Relaxed structures from a DFT study of interstitial H near the interface of Al2O3 on In0.5Ga0.5As(110)

They can include metastable forms and reference structures, such as a clean host or a free molecule. Learned potentials proposed many of the starting structures, and made any amorphous part.

A periodic cell (Al60As54Ga30H5In24O90, charge -1), relaxed in r2SCAN:
263
Lattice="11.849 0 0 0 12.4576 0 0.4713 -0.3127 30.4117" pbc="T T T"
As 1.776 3.95 0.083
As 1.619 8.131 0.182
As 7.351 8.251 0.195
As 1.558 12.336 0.318
As 7.787 4.146 0.431
Ga 3.093 6.077 0.444
Ga 3.036 1.841 0.645
Ga 9.047 1.913 0.662
Ga 8.887 6.449 0.697
Ga 8.911 10.033 0.752
Ga 2.672 10.232 0.792
As 7.7 12.284 0.816
H 8.513 12.302 2.093
In 0.298 4.047 2.248
In 0.256 8.172 2.425
In 6.078 4.086 2.505
As 10.466 6.119 2.547
In 6.026 8.176 2.468
In 0.15 12.319 2.494
As 10.486 2.008 2.631
As 4.424 6.111 2.563
As 4.381 10.225 2.581
As 4.402 2.065 2.702
As 10.43 10.202 2.662
In 5.816 12.379 2.725
Ga 9.005 1.977 4.649
As 1.676 4.08 4.554
As 7.66 4.059 4.614
Ga 3.114 6.109 4.639
Ga 9.045 6.129 4.615
As 1.736 8.183 4.609
As 7.628 8.181 4.579
As 1.72 12.365 4.629
Ga 3.055 2.025 4.735
Ga 3.064 10.275 4.672
Ga 8.985 10.255 4.667
As 7.61 12.348 4.677
As 10.367 1.975 6.726
In 0.11 4.061 6.652
In 6.064 4.053 6.708
As 4.45 6.117 6.721
As 10.363 6.134 6.719
In 0.117 8.203 6.664
In 6.054 8.188 6.68
As 4.463 10.279 6.713
As 10.369 10.284 6.717
In 0.122 12.362 6.694
As 4.44 1.991 6.791
In 6.045 12.373 6.775
As 1.713 -0.088 8.788
As 7.65 -0.082 8.844
Ga 3.066 2.001 8.843
Ga 9.019 1.99 8.811
As 1.688 4.065 8.772
As 7.65 4.059 8.809
Ga 3.067 6.134 8.765
Ga 9.014 6.139 8.803
As 1.706 8.216 8.758
As 7.652 8.212 8.774
Ga 3.08 10.289 8.758
Ga 9.011 10.295 8.779
As 4.453 6.132 10.814
In 6.051 8.202 10.848
As 4.476 10.292 10.794
As 10.359 10.3 10.845
In 6.035 -0.062 10.912
In 11.974 -0.081 10.872
As 4.43 1.999 10.923
As 10.365 1.996 10.905
In 6.052 4.059 10.893
In 11.978 4.06 10.886
As 10.376 6.14 10.892
In 11.975 8.226 10.853
As 1.76 -0.109 12.936
Ga 3.114 6.146 12.872
As 1.758 8.231 12.905
Ga 3.159 10.297 12.861
Ga 8.914 10.331 12.851
As 7.586 -0.035 13.019
Ga 3.113 1.985 13.029
Ga 8.983 2.008 12.981
As 1.76 4.07 12.959
As 7.604 4.086 13.018
Ga 8.995 6.147 12.96
As 7.612 8.207 12.957
In 11.857 -0.127 14.875
In 11.939 8.302 14.933
As 10.267 10.275 14.858
As 4.567 10.373 14.883
As 10.455 2.031 14.995
As 4.382 6.149 14.987
As 10.424 6.152 15.003
In 6.006 8.2 15.049
In 6.012 4.073 15.141
In 12.042 4.087 15.052
As 4.455 1.988 15.168
In 6.229 -0.023 15.312
Ga 2.618 6.458 16.694
Ga 3.004 10.303 16.741
As 1.614 -0.084 16.935
Ga 8.923 10.266 16.922
Ga 2.805 2.04 17.03
As 7.927 3.828 17.004
Ga 9.019 6.022 17.025
As 1.364 8.476 17.145
As 7.576 8.062 17.179
Ga 9.607 1.759 17.33
As 1.504 4.266 17.332
As 7.81 -0.026 17.439
H 3.957 10.401 17.998
H 7.164 3.971 18.306
O 3.589 6.652 18.334
O 10.334 9.998 18.284
O 10.816 2.834 18.469
O 3.403 1.462 18.91
O 9.977 5.553 18.869
O 10.474 0.501 19.024
O 4.981 4.079 19.148
Al 11.346 4.45 19.11
Al 10.984 11.355 19.201
Al 2.105 0.154 19.299
Al 3.791 5.298 19.415
Al 3.866 7.862 19.583
Al 7.043 8.447 19.624
O 5.17 9.038 19.58
Al 9.743 9.113 19.725
O 8.048 9.879 19.684
O 0.789 11.194 19.742
O 8.77 7.67 19.888
Al 11.169 1.835 19.974
Al 4.024 2.694 20.007
O 6.266 11.577 20.067
O 2.775 4.096 20.245
O 1.107 1.379 20.278
Al 9.002 6.034 20.268
Al 4.857 10.624 20.336
O 3.199 11.292 20.251
O 5.934 2.306 20.416
Al 6.243 4.023 20.407
O 0.713 5.714 20.419
O 2.299 8.38 20.35
O 7.348 5.396 20.544
O 4.521 6.515 20.534
Al 1.885 10.121 20.547
O 11.295 8.559 20.658
Al 6.307 0.682 20.774
O 10.946 3.619 20.756
O 10.07 10.759 20.757
Al 8.094 11.208 20.762
Al 0.79 7.407 20.905
O 8.043 0.536 21.107
O 6.697 7.954 21.396
Al 1.661 4.627 21.513
Al 5.934 6.33 21.622
O 10.662 1.197 21.688
O 3.545 2.159 21.69
Al 1.852 1.803 21.81
O 5.442 4.511 21.927
O 9.829 5.939 21.886
Al 11.178 9.967 21.971
O 5.227 0.413 22.081
O 4.972 10.19 22.101
Al 9.003 1.416 22.236
O 1.187 9.974 22.161
Al 10.214 4.206 22.268
O 7.755 10.498 22.392
O 1.133 3.216 22.542
Al 6.453 9.268 22.548
O 8.741 3.15 22.606
O 2.626 5.451 22.731
O 0.569 7.09 22.716
O 1.401 0.511 22.959
Al 4.812 1.969 23.025
Al 10.629 7.163 23.013
Al 11.455 0.434 23.072
O 5.196 6.605 23.189
O 10.403 8.891 23.16
Al 4.74 11.606 23.247
O 11.029 11.249 23.297
Al 4.325 5.035 23.366
O 8.94 0.441 23.713
Al 1.96 9.667 23.73
O 11.13 4.402 23.753
O 2.891 8.187 23.822
O 6.441 1.964 23.894
Al 1.968 6.63 23.934
Al 7.944 11.397 23.956
Al 7.577 3.301 24.11
O 4.267 3.421 24.071
O 3.213 10.877 24.145
O 4.058 0.722 24.152
O 6.131 8.758 24.178
O 6.247 11.696 24.187
Al 0.467 3.011 24.344
O 11.174 1.574 24.381
Al 4.526 7.671 24.415
Al 2.32 0.586 24.487
O 6.932 4.779 24.622
O 10.14 6.743 24.639
Al 10.697 10.037 24.59
O 3.595 6.044 24.924
O 0.674 9.659 24.906
O 2.059 2.252 24.98
O 8.839 10.266 24.954
Al 9.485 1.28 25.243
Al 5.969 0.63 25.337
O 8.812 2.927 25.338
Al 11.25 5.365 25.291
O 0.914 6.428 25.41
Al 3.699 2.796 25.623
O 12.106 3.871 25.898
Al 6.553 8.561 25.9
O 1.969 -0.229 25.993
O 7.728 0.462 25.963
O 7.542 7.069 26.039
Al 3.315 11.067 25.989
O 4.817 8.227 26.124
Al 6.873 5.37 26.245
Al 9.289 7.077 26.172
O 4.995 1.787 26.349
O 4.942 11.481 26.288
O 10.756 10.347 26.351
Al 3.79 5.632 26.661
O 2.996 4.016 26.761
O 10.221 5.698 26.78
O 2.509 9.742 26.831
Al 0.636 9.975 26.761
Al 8.975 10.139 26.795
O 10.083 1.452 26.885
O 7.129 9.864 26.94
O 5.402 5.527 27.038
Al 9.005 3.095 27.134
Al 1.187 6.854 27.166
Al 1.334 3.698 27.325
O 9.446 8.411 27.309
O 7.799 4.405 27.437
O 2.908 6.996 27.439
Al 3.737 8.604 27.519
O 12.14 8.311 27.592
Al 7.911 0.392 27.739
Al 5.747 10.79 27.709
Al 1.707 0.331 27.772
O 0.917 1.982 27.809
O 0.748 5.314 27.982
O 0.455 11.479 27.954
O 9.073 11.508 27.991
O 3.351 0.552 28.103
Al 4.908 1.3 28.221
O 8.029 2.06 28.243
O 6.272 -0.06 28.301
Al 11.07 1.883 28.26
O 10.409 3.541 28.321
Al 10.86 5.245 28.372
O 4.728 9.628 28.487
Al 10.662 8.28 28.646
O 5.399 2.863 28.769
Al 6.971 3.444 28.781
Al 10.709 11.507 28.827
O 10.503 6.633 29.374
O 10.674 0.741 29.522
O 10.567 9.835 29.517
H 4.664 5.877 29.74
H 4.744 1.049 30.161

A periodic cell (Al60As54Ga30H5In24O90, net moment 1 μB), relaxed in r2SCAN:
263
Lattice="11.849 0 0 0 12.4576 0 0.4713 -0.3127 30.4117" pbc="T T T"
As 1.635 8.127 0.196
As 7.373 8.242 0.195
As 1.558 12.289 0.331
As 7.804 4.136 0.427
As 2.038 3.937 0.486
Ga 3.201 6.205 0.499
Ga 3.144 1.651 0.69
Ga 9.055 1.899 0.652
Ga 8.904 6.435 0.688
Ga 8.935 10.027 0.743
Ga 2.711 10.21 0.811
As 7.713 12.273 0.822
H 8.533 12.288 2.096
In 0.248 4.037 2.41
In 6.12 4.08 2.514
In 0.277 8.169 2.451
In 6.079 8.196 2.487
In 0.172 12.301 2.526
As 10.479 1.974 2.636
As 4.481 6.119 2.622
As 10.467 6.132 2.562
As 4.405 10.222 2.598
As 10.443 10.192 2.662
As 4.433 2.066 2.761
In 5.851 12.367 2.752
As 1.7 4.08 4.639
As 7.673 4.055 4.635
Ga 9.052 6.128 4.641
As 1.746 8.185 4.631
As 7.647 8.183 4.606
Ga 9.012 1.971 4.671
Ga 3.125 6.122 4.679
Ga 3.081 10.272 4.692
Ga 9.01 10.251 4.682
As 7.63 12.342 4.703
As 1.731 12.358 4.654
Ga 3.06 2.012 4.782
As 10.372 1.974 6.742
In 0.103 4.065 6.718
In 6.071 4.055 6.731
As 4.463 6.121 6.746
As 10.365 6.139 6.739
In 0.123 8.205 6.69
In 6.062 8.194 6.705
As 4.471 10.281 6.728
As 10.378 10.287 6.732
In 0.128 12.364 6.72
As 4.452 1.991 6.818
In 6.053 12.371 6.799
As 1.717 -0.085 8.804
Ga 9.018 1.992 8.828
As 1.696 4.069 8.809
As 7.653 4.063 8.825
Ga 3.068 6.139 8.789
Ga 9.012 6.145 8.823
As 1.709 8.22 8.776
As 7.654 8.218 8.791
Ga 3.082 10.292 8.774
Ga 9.013 10.299 8.794
As 7.653 -0.08 8.861
Ga 3.067 2.003 8.869
As 4.455 6.138 10.826
As 4.474 10.298 10.803
In 6.031 -0.058 10.929
In 11.97 -0.075 10.885
As 4.432 2.004 10.937
As 10.362 2 10.913
In 6.05 4.065 10.909
In 11.97 4.065 10.914
As 10.374 6.146 10.902
In 6.048 8.21 10.863
In 11.971 8.232 10.87
As 10.358 10.306 10.854
As 1.756 -0.104 12.941
Ga 3.107 6.152 12.881
As 1.754 8.237 12.915
Ga 3.152 10.303 12.868
Ga 8.906 10.336 12.857
As 7.582 -0.03 13.029
Ga 3.107 1.989 13.04
Ga 8.974 2.013 12.988
As 1.758 4.074 12.972
As 7.601 4.093 13.027
Ga 8.988 6.154 12.968
As 7.608 8.213 12.963
In 11.846 -0.125 14.874
In 11.932 8.31 14.941
As 10.259 10.279 14.859
As 4.561 10.379 14.883
As 10.448 2.034 14.991
As 4.374 6.154 14.989
As 10.421 6.159 15.003
In 5.994 8.207 15.049
In 6.002 4.079 15.147
In 12.032 4.09 15.058
As 4.448 1.993 15.17
In 6.218 -0.019 15.318
Ga 2.607 6.466 16.692
Ga 3 10.312 16.742
As 1.603 -0.082 16.927
Ga 8.91 10.267 16.919
Ga 2.795 2.041 17.024
As 7.918 3.828 16.999
Ga 9.006 6.024 17.014
As 7.565 8.065 17.172
As 1.36 8.486 17.151
Ga 9.595 1.753 17.32
As 1.498 4.271 17.331
As 7.799 -0.025 17.44
H 3.958 10.422 17.996
H 7.161 3.978 18.304
O 3.582 6.655 18.329
O 10.324 9.995 18.279
O 10.806 2.831 18.451
O 3.397 1.459 18.9
O 9.968 5.554 18.853
O 10.466 0.499 19.011
O 4.972 4.079 19.136
Al 11.334 4.446 19.085
Al 10.975 11.354 19.192
Al 2.099 0.151 19.287
Al 3.782 5.297 19.404
Al 3.856 7.86 19.58
Al 7.032 8.45 19.613
O 5.158 9.037 19.576
Al 9.732 9.114 19.719
O 8.039 9.881 19.68
O 0.78 11.193 19.733
O 8.756 7.672 19.871
Al 11.163 1.834 19.955
Al 4.019 2.694 19.991
O 6.255 11.575 20.063
O 2.768 4.094 20.237
Al 8.989 6.039 20.245
O 1.099 1.375 20.265
Al 4.845 10.623 20.328
O 3.19 11.295 20.25
O 5.926 2.308 20.406
Al 6.236 4.025 20.391
O 0.707 5.72 20.416
O 2.291 8.382 20.351
O 7.337 5.399 20.531
O 4.509 6.511 20.529
Al 1.876 10.123 20.54
O 10.94 3.62 20.735
O 11.276 8.554 20.665
Al 6.301 0.684 20.758
O 10.061 10.762 20.753
Al 8.085 11.21 20.756
Al 0.781 7.411 20.901
O 8.036 0.538 21.093
O 6.689 7.956 21.388
Al 1.652 4.63 21.497
Al 5.93 6.33 21.609
O 10.657 1.198 21.672
O 3.543 2.156 21.676
Al 1.853 1.799 21.79
O 5.438 4.508 21.918
O 9.812 5.949 21.864
Al 11.165 9.97 21.968
O 5.235 0.419 22.081
O 4.964 10.194 22.098
Al 8.999 1.418 22.22
Al 10.195 4.217 22.232
O 1.173 9.979 22.154
O 7.745 10.5 22.389
O 1.133 3.211 22.524
Al 6.444 9.268 22.54
O 8.731 3.153 22.59
O 2.613 5.45 22.725
O 0.558 7.097 22.716
Al 11.453 0.434 23.05
O 1.4 0.519 22.956
Al 4.811 1.977 23.005
Al 10.614 7.172 22.99
O 5.189 6.605 23.177
O 10.396 8.899 23.166
Al 4.739 11.612 23.24
Al 4.316 5.038 23.345
O 11.024 11.255 23.297
O 8.926 0.447 23.7
O 11.122 4.416 23.706
Al 1.95 9.67 23.716
O 2.881 8.191 23.821
O 6.436 1.973 23.895
Al 1.958 6.632 23.924
Al 7.938 11.399 23.947
O 4.055 0.741 24.148
Al 7.578 3.31 24.095
O 4.26 3.425 24.054
O 3.201 10.887 24.133
O 6.123 8.76 24.174
O 6.239 11.698 24.195
Al 0.445 3.014 24.284
O 11.165 1.576 24.355
Al 4.52 7.671 24.402
Al 2.319 0.599 24.484
O 6.929 4.781 24.622
O 10.119 6.743 24.619
Al 10.696 10.046 24.593
O 3.59 6.046 24.914
O 0.675 9.675 24.907
O 2.04 2.265 24.992
O 8.843 10.284 24.958
Al 9.484 1.284 25.224
Al 11.225 5.373 25.247
Al 5.983 0.658 25.309
O 8.815 2.933 25.325
O 0.908 6.407 25.408
Al 3.705 2.794 25.6
O 12.05 3.862 25.84
Al 6.544 8.557 25.893
O 2.001 -0.203 26.008
O 7.729 0.476 25.955
O 7.533 7.065 26.04
Al 3.307 11.05 25.966
O 4.81 8.216 26.12
Al 6.866 5.365 26.244
Al 9.281 7.076 26.161
O 5.001 1.794 26.343
O 4.917 11.479 26.301
O 10.757 10.332 26.366
Al 3.792 5.634 26.644
O 2.995 4.014 26.739
O 10.235 5.707 26.766
O 2.504 9.736 26.828
Al 0.638 9.962 26.762
Al 8.968 10.133 26.793
O 10.097 1.453 26.865
O 7.121 9.859 26.935
O 5.396 5.506 27.047
Al 9.001 3.09 27.12
Al 1.313 3.678 27.183
Al 1.184 6.82 27.165
O 9.439 8.402 27.306
O 7.797 4.399 27.436
O 2.903 6.983 27.441
Al 3.731 8.596 27.514
O 12.146 8.286 27.593
Al 7.907 0.386 27.727
Al 5.737 10.781 27.705
Al 1.721 0.354 27.769
O 0.929 2.032 27.85
O 0.467 11.499 27.946
O 0.769 5.244 27.981
O 9.07 11.507 27.985
O 3.341 0.626 28.17
Al 4.927 1.302 28.184
Al 11.064 1.885 28.248
O 8.034 2.052 28.235
O 6.269 -0.065 28.289
O 10.397 3.537 28.317
Al 10.865 5.231 28.351
O 4.724 9.614 28.49
Al 10.659 8.269 28.634
O 5.408 2.839 28.804
Al 6.978 3.434 28.782
Al 10.712 11.505 28.805
O 10.525 6.617 29.364
O 10.683 0.74 29.512
O 10.581 9.831 29.502
H 4.724 5.886 29.753
H 4.867 0.964 30.215

A periodic cell (Al60As54Ga30H5In24O90, charge +1), relaxed in r2SCAN:
263
Lattice="11.849 0 0 0 12.4576 0 0.4713 -0.3127 30.4117" pbc="T T T"
As 1.81 3.898 0.144
As 7.369 8.235 0.2
As 1.687 8.063 0.254
As 7.802 4.128 0.431
As 1.597 12.281 0.382
Ga 3.151 5.978 0.464
Ga 9.075 1.893 0.649
Ga 3.077 1.781 0.66
Ga 8.908 6.427 0.685
Ga 8.924 10.027 0.74
Ga 2.708 10.176 0.807
As 7.72 12.272 0.83
H 8.527 12.294 2.113
In 0.322 4.02 2.285
In 0.259 8.147 2.445
In 6.109 4.056 2.501
In 6.057 8.153 2.467
In 0.165 12.292 2.528
As 10.497 1.99 2.643
As 4.449 6.097 2.596
As 10.475 6.096 2.557
As 4.406 10.207 2.613
As 4.417 2.055 2.738
As 10.434 10.186 2.67
In 5.836 12.36 2.724
As 7.664 4.041 4.63
As 1.687 4.057 4.59
Ga 9.057 6.098 4.617
As 1.74 8.165 4.636
As 7.634 8.162 4.598
Ga 9.017 1.95 4.656
Ga 3.122 6.081 4.657
Ga 3.069 10.248 4.687
Ga 8.993 10.226 4.671
As 1.729 12.348 4.668
As 7.616 12.333 4.699
Ga 3.074 1.995 4.768
As 10.361 1.974 6.747
In 0.114 4.05 6.68
In 6.069 4.043 6.723
As 4.451 6.109 6.74
As 10.358 6.129 6.729
In 0.115 8.194 6.683
In 6.055 8.174 6.692
As 4.465 10.272 6.732
As 10.362 10.282 6.732
In 0.12 12.354 6.72
As 4.445 1.986 6.826
In 6.044 12.361 6.79
Ga 9.011 1.977 8.834
As 1.681 4.055 8.797
As 7.642 4.05 8.828
Ga 3.063 6.118 8.783
Ga 9.01 6.12 8.814
As 1.698 8.205 8.777
As 7.643 8.2 8.789
Ga 3.069 10.274 8.77
Ga 8.999 10.278 8.788
As 1.705 12.361 8.812
As 7.645 -0.092 8.864
Ga 3.062 1.987 8.87
As 4.444 6.123 10.828
As 4.464 10.284 10.802
In 6.015 -0.072 10.923
In 11.959 -0.088 10.892
As 4.422 1.996 10.943
As 10.351 1.99 10.929
In 6.045 4.051 10.915
In 11.965 4.052 10.909
As 10.362 6.133 10.9
In 6.039 8.19 10.862
In 11.959 8.215 10.866
As 10.347 10.294 10.855
As 1.752 -0.117 12.943
Ga 3.106 6.128 12.891
As 1.746 8.214 12.91
Ga 3.136 10.28 12.865
Ga 8.892 10.313 12.854
As 7.573 -0.049 13.024
Ga 3.098 1.979 13.044
Ga 8.963 1.998 13.01
As 1.742 4.058 12.974
As 7.592 4.077 13.036
Ga 8.983 6.132 12.973
As 7.599 8.194 12.963
As 10.262 10.262 14.845
In 11.853 -0.145 14.886
In 11.92 8.278 14.932
As 4.535 10.339 14.884
As 10.441 2.005 15.018
As 4.378 6.137 14.998
As 10.406 6.135 15.008
In 12.025 4.073 15.075
In 6.002 8.185 15.061
As 4.436 1.995 15.174
In 6.016 4.063 15.17
In 6.155 -0.044 15.282
Ga 2.612 6.456 16.703
Ga 2.968 10.289 16.744
As 1.608 -0.081 16.934
Ga 8.922 10.208 16.915
Ga 2.79 2.053 17.039
As 7.932 3.797 17.03
Ga 9.021 5.997 17.047
As 1.336 8.464 17.14
As 7.57 8.038 17.185
As 7.825 -0.066 17.334
As 1.5 4.275 17.334
Ga 9.651 1.747 17.393
H 3.935 10.369 17.988
H 7.157 3.964 18.32
O 3.583 6.67 18.336
O 10.331 10.016 18.278
O 10.846 2.862 18.479
O 3.398 1.48 18.899
O 9.977 5.568 18.869
O 10.461 0.534 18.997
O 4.982 4.099 19.143
Al 11.362 4.485 19.136
Al 10.98 11.38 19.191
Al 2.107 0.167 19.3
Al 3.799 5.32 19.422
Al 3.87 7.884 19.582
Al 7.043 8.469 19.628
O 5.176 9.061 19.572
Al 9.746 9.132 19.724
O 8.05 9.904 19.678
O 0.784 11.217 19.737
O 8.769 7.691 19.876
Al 11.176 1.862 19.985
Al 4.026 2.713 19.997
O 6.27 11.613 20.031
O 2.775 4.116 20.239
O 3.2 11.307 20.237
O 1.107 1.393 20.274
Al 8.998 6.058 20.267
O 2.294 8.398 20.338
Al 4.865 10.65 20.326
O 5.938 2.321 20.402
Al 6.246 4.04 20.404
O 0.7 5.723 20.409
O 7.347 5.415 20.538
O 4.526 6.539 20.532
Al 1.883 10.139 20.541
O 11.291 8.577 20.656
O 10.073 10.786 20.75
Al 6.312 0.702 20.772
O 10.942 3.635 20.765
Al 8.104 11.223 20.771
Al 0.786 7.423 20.898
O 8.05 0.554 21.093
O 6.703 7.973 21.394
Al 1.662 4.643 21.511
Al 5.94 6.347 21.62
O 10.661 1.203 21.677
O 3.551 2.169 21.677
Al 1.859 1.817 21.804
O 5.444 4.525 21.922
O 9.823 5.962 21.882
Al 11.178 9.986 21.973
O 5.237 0.427 22.078
O 4.983 10.212 22.087
Al 9.004 1.432 22.233
O 1.185 9.991 22.155
Al 10.2 4.229 22.267
O 7.758 10.517 22.395
O 1.139 3.229 22.536
Al 6.457 9.284 22.547
O 8.735 3.164 22.606
O 2.628 5.467 22.726
O 0.569 7.103 22.708
O 1.405 0.526 22.952
Al 4.815 1.984 23.017
Al 10.628 7.183 23.008
Al 11.459 0.448 23.064
O 5.201 6.619 23.185
O 10.407 8.91 23.163
Al 4.745 11.619 23.241
O 11.032 11.266 23.301
Al 4.33 5.05 23.361
O 8.937 0.457 23.709
O 11.13 4.422 23.739
Al 1.957 9.677 23.721
O 2.891 8.2 23.819
O 6.439 1.975 23.898
Al 1.969 6.644 23.929
Al 7.944 11.413 23.964
O 4.061 0.737 24.145
Al 7.574 3.315 24.113
O 4.265 3.433 24.061
O 3.216 10.884 24.132
O 6.132 8.775 24.177
O 6.244 11.704 24.193
Al 0.463 3.027 24.323
O 11.173 1.591 24.369
Al 4.528 7.684 24.408
Al 2.326 0.604 24.477
O 6.92 4.786 24.634
O 10.136 6.757 24.634
Al 10.704 10.055 24.598
O 3.599 6.057 24.922
O 0.679 9.677 24.91
O 2.055 2.266 24.983
O 8.85 10.287 24.962
Al 9.491 1.296 25.235
Al 5.973 0.651 25.325
O 8.814 2.941 25.338
Al 11.244 5.383 25.277
O 0.915 6.437 25.408
Al 3.701 2.811 25.612
O 12.092 3.884 25.878
Al 6.554 8.571 25.896
O 1.99 -0.214 25.986
O 7.726 0.472 25.959
O 7.54 7.077 26.043
Al 3.317 11.058 25.965
O 4.819 8.236 26.121
Al 9.286 7.086 26.167
O 4.986 1.794 26.349
Al 6.868 5.379 26.255
O 4.929 11.49 26.301
O 10.766 10.354 26.371
Al 3.796 5.646 26.658
O 3 4.028 26.753
O 10.228 5.714 26.778
O 2.513 9.747 26.83
Al 0.647 9.978 26.767
Al 8.974 10.147 26.799
O 10.088 1.458 26.881
O 7.128 9.871 26.943
Al 9.003 3.101 27.133
O 5.402 5.534 27.061
Al 1.192 6.852 27.162
Al 1.331 3.705 27.273
O 9.448 8.416 27.31
O 7.796 4.409 27.446
O 2.911 7.003 27.449
Al 3.743 8.61 27.513
O 12.156 8.312 27.614
Al 1.714 0.361 27.727
Al 7.905 0.395 27.733
Al 5.741 10.792 27.713
O 0.919 2.008 27.805
O 0.76 5.303 27.983
O 0.478 11.503 27.965
O 9.072 11.516 27.998
O 3.332 0.589 28.16
Al 4.908 1.302 28.199
O 8.032 2.06 28.244
O 6.267 -0.055 28.302
Al 11.071 1.895 28.254
O 10.405 3.549 28.324
Al 10.868 5.248 28.362
O 4.726 9.626 28.5
Al 10.662 8.282 28.639
O 5.399 2.847 28.796
Al 6.969 3.438 28.779
Al 10.717 11.513 28.81
O 10.517 6.632 29.38
O 10.688 0.749 29.524
O 10.577 9.839 29.517
H 4.703 5.819 29.755
H 4.793 1.011 30.203
